First-principles data

r²SCAN+rVV10 gives Rb6PdGe4Cl24 (space group Cm) a heat of formation of -1.5 eV per atom.